DFT results

Within r2SCAN ΔSCF on HSE06 geometries, a Si atom (bonded to 3 O at 1.54 to 1.56 Å; 2.2 Å from the defect's centre; 3.6 Å into the amorphous SiO2 from the interface) at an O vacancy (charge +2; 3.1 Å into the amorphous SiO2 from the interface) in a stack of HfO2 on SiO2 (both amorphous) (remark: atoms' shifts narrowly missed their lab check; one small model of the interface; includes a wider rearrangement of the stack; a final state kept from drawing electrons into an empty level; the frozen core made Si's shifts 12% too large in test molecules; not converged with the cell's size) is found to have a core-level Si 2p binding-energy shift (relative to the same atom without the defect) of 1.88 eV.